Task: estimate the PET-MAD-S 1.6 (machine-learned potential) result for monoclinic Ge$_2$BiSbSe$_5$ [#8].
Answer: lowest optical phonon at the zone centre (negative if imaginary) -86.33 cm⁻¹

Q: What does DFT-PBEsol give for rhombohedral Ga$_5$P$_3$Sb$_2$ [#160] (+3% biaxial strain in the (11-20) plane, other dimensions held)?
A: The lowest optical phonon at the zone centre (negative if imaginary) is 39.12 cm⁻¹.